First-principles data

Ge5Si2C in Cm, neutral Li interstitial defect (Li_i), 32-atom cell by DFT-r2SCAN → largest shift of a host atom 0.208 Å
NiPtSe4 in P1 by r2SCAN+rVV10 → energy of formation -0.4 eV per atom
Hf3Pd2NiGaAl2, (010) film, about 12 Å thick ({10-10} on the underlying hexagonal axes), with Pt for the outermost Pd by HSE12 → calculated band gap 0.0 eV
Li4Ba3Bi4 in C2/m, Bi-site Sb (Sb_Bi) (6-fold site), 1 in 12 by vdW-DF3-opt2 (remark: doubtful: it includes the strain energy of another functional's geometry) → substitution energy -0.3 eV
SrMnZrN3, (110) film, about 9 Å thick (on the ordered crystal's own axes), with Ca for the outermost Sr by DFT-r2SCAN → largest spin moment on one atom 2.142 μB
NbVB in I4/mmm by DFT-r2SCAN → density of states within about 0.4 eV of the Fermi level 0.439 states/eV per atom
MgHg2Te3 in Imm2, (010) surface, 20.6 Å film by DFT-r2SCAN → ionization potential 5.5 eV
Ca2AsH in Cmcm, neutral As vacancy, 32-atom cell, from the pure elements by DFT-PBEsol → defect formation energy 3.9 eV